| Compound | Symmetry | Case | Method | Remark | Result |
|---|---|---|---|---|---|
| Ca₄LiNaO₂Sb₂ | P-4m2 | (1 0 2)-oriented surface | r²SCAN+rVV10 | may be polar | specific surface energy 0.87 J/m^2 |
| NbV3O4(PO4)4 | I4 | - | r²SCAN+U | - | density 3.54 g cm⁻³; signed distance to the hull of all other phases (positive above) 11 meV per atom |
| dolomite-type B₂BaO₆Sn | - | - | DFT-HSE06 | - | volume per atom 12.9 Å3/atom |
| N₄Ra | Pnma | - | DFT-r2SCAN | - | reflectance difference between polarizations at 532 nm 30 points |
| CoPd₃ | Pm-3m | - | DFT-r2SCAN | - | density 11.01 g cm⁻³; signed distance to the hull of all other phases (positive above) 30 meV per atom; cohesive energy 4.23 eV atom⁻¹ |
| CaNa₂Nb₂O₈Ta₂ | Pbcm | - | DFT-r2SCAN | - | density 7.24 g cm⁻³; signed distance to the hull of all other phases (positive above) 28 meV per atom; cohesive energy 6.36 eV atom⁻¹ |
| CaI₃Na | Fddd | - | G0W0@r²SCAN (with r²SCAN's spin-orbit coupling added) | - | smallest direct bandgap in single-shot GW (G₀W₀) with spin–orbit effects 6.02 eV; calculated difference between the direct and fundamental band gaps (G0W0+SOC) 0.00 eV |
| GeS₄Tl₂ | P2₁/c | - | r²SCAN+rVV10 | - | modulus of elasticity in shear 10 GPa; elastic modulus (E) 26 GPa |